When an O vacancy near the interface of HfO2 on SiO2 on Si(001) (2.3 Å on the a-SiO2 side of interface 3, the second one between SiO2 and HfO2, site bonded to 2 Si atoms) is calculated with HISS (remark: one site in one model; a metastable level in HSE06; includes a wider rearrangement of the stack; not converged with the cell's size; the same calculation in HSE06 missed its lab check), the thermodynamic transition level ε(+2/+1) relative to the Si valence band maximum is 1.23 eV.